Calculated properties

With vdW-DF-cx, we obtain for the (110) surface plane of PtNiZn<sub>2</sub> [Pmmm] (d<sub>slab</sub> = 8.6 Å) (remark: doubtful: it includes the strain energy of another functional's geometry) a surface energy per unit area of 2.09 J m⁻². With DFT (PBE), we obtain for the (001) surface of HfTiO4 [P2/c] (5.1 Å film) a surface energy per unit area of 1.05 J m⁻². With SevenNet-l3i5 (machine-learned potential), we obtain for the (11-20) surface plane of LiAlPI [R3m] (d<sub>slab</sub> = 6.3 Å) (remark: doubtful: the cells may differ in a second way, such as a distortion that only some of them made, so their differences needn't come from the stated change) a surface energy per unit area of -0.11 J m⁻². With DFT (PBEsol), we obtain for the (11-20) surface plane of In<sub>3</sub>AlN<sub>4</sub> [P3m1] (d<sub>slab</sub> = 8.6 Å) a surface energy per unit area of 1.38 J m⁻². With DFT (PBE), we obtain for the (010) surface plane of InSn [C2/m] (d<sub>slab</sub> = 11.5 Å) (remark: doubtful: it includes the strain energy of another functional's geometry) a surface energy per unit area of 0.28 J m⁻². With DFT (PBE), we obtain for the (100) surface plane of Pt<sub>3</sub>Au<sub>2</sub>Cu [C2/m] (d<sub>slab</sub> = 8.6 Å) a surface energy per unit area of 1.49 J m⁻². Calculations on the (001) surface plane of B1 LiF (d<sub>slab</sub> = 22.0 Å) with PET-OMAD-S+D3(BJ) (machine-learned potential) yield a surface energy per unit area of 0.72 J m⁻². In experiments on LiF (Fm-3m), the surface energy is 0.34 J/m² (experimental). With PET-OMat-S+D3(BJ) (machine-learned potential), we obtain for the (100) surface plane of In<sub>2</sub>GaP<sub>3</sub> [I-4m2] (d<sub>slab</sub> = 4.0 Å) a surface energy per unit area of 0.72 J m⁻². With revPBE, we obtain for the (10-10) surface plane of MoGe [P6/mmm] (d<sub>slab</sub> = 6.2 Å) (remark: doubtful: it includes the strain energy of another functional's geometry) a surface energy per unit area of 1.63 J m⁻². Calculations on the (110) surface plane of W<sub>4</sub>Ag [I4/mmm] (d<sub>slab</sub> = 6.8 Å) with DFT-LDA (remark: doubtful: it includes the strain energy of another functional's geometry) yield a surface energy per unit area of 3.06 J m⁻². With PW91, we obtain for the (001) surface plane of tetragonal BaWO<sub>4</sub> (d<sub>slab</sub> = 9.7 Å) (remark: doubtful: it includes the strain energy of another functional's geometry) a surface energy per unit area of 0.35 J m⁻². Calculations on the (001) surface plane of α-cristobalite SiO<sub>2</sub> [P4<sub>3</sub>2<sub>1</sub>2] (d<sub>slab</sub> = 7.1 Å) with PET-MAD-S 1.6 (machine-learned potential) yield a surface energy per unit area of 2.18 J m⁻². Experimentally, SiO2 (phase not stated) has a mean surface energy of 0.287 J/m². Calculations on the (100) surface plane of NiSi [Pmmn] (d<sub>slab</sub> = 8.9 Å) with r2SCAN meta-GGA (remark: doubtful: it includes the strain energy of another functional's geometry) yield a surface energy per unit area of 1.62 J m⁻². With DFT (PBEsol), we obtain for the (101) surface of Pt3Al [I4/mcm] (6.7 Å film) a surface energy per unit area of 1.96 J m⁻². Calculations on the (11-20) surface plane of MgZnO<sub>2</sub> [P3m1] (d<sub>slab</sub> = 9.8 Å) with SevenNet-0+D3(BJ) (machine-learned potential) yield a surface energy per unit area of 1.46 J m⁻². Calculations on the (11-20) surface plane of CuCrS<sub>2</sub> [R3m] (d<sub>slab</sub> = 6.9 Å) with r2SCAN meta-GGA yield a surface energy per unit area of 0.75 J m⁻². Calculations on the (100) surface plane of Co<sub>2</sub>GeSi [P2<sub>1</sub>] (d<sub>slab</sub> = 4.5 Å) with DFT (PBEsol) (remark: doubtful: it includes the strain energy of another functional's geometry) yield a surface energy per unit area of 1.74 J m⁻². With DFT (PBEsol), we obtain for the (001) surface plane of VO<sub>2</sub>(R) (d<sub>slab</sub> = 5.6 Å) a surface energy per unit area of 1.24 J m⁻². Calculations on the (001) surface plane of B27 TiSi (d<sub>slab</sub> = 5.0 Å) with RPBE (remark: doubtful: it includes the strain energy of another functional's geometry) yield a surface energy per unit area of 2.16 J m⁻². With optB88-vdW, we obtain for the (100) surface plane of MgHg<sub>3</sub>ZnTe<sub>5</sub> [Imm2] (d<sub>slab</sub> = 6.8 Å) (remark: doubtful: it includes the strain energy of another functional's geometry) a surface energy per unit area of 0.35 J m⁻². Calculations on the (001) surface plane of MgAg<sub>2</sub> [Cmcm] (d<sub>slab</sub> = 4.8 Å) with DFT (PBEsol) yield a surface energy per unit area of 0.90 J m⁻². With SevenNet-0 (machine-learned potential), we obtain for the (11-20) surface plane of Mg<sub>3</sub>ZnO<sub>4</sub> [R-3m] (d<sub>slab</sub> = 7.5 Å) a surface energy per unit area of 2.00 J m⁻². Calculations on the (11-20) surface of WMo2C3 [P-6m2] (4.3 Å film) with DFT-LDA yield a surface energy per unit area of 4.12 J m⁻². Calculations on the (010) surface plane of CaF<sub>2</sub> [Pmc2<sub>1</sub>] (d<sub>slab</sub> = 8.3 Å) with r2SCAN meta-GGA yield a surface energy per unit area of 0.79 J m⁻². Measurements on CaF2 (Fm-3m) find a surface energy of 0.45 J/m² (experimental).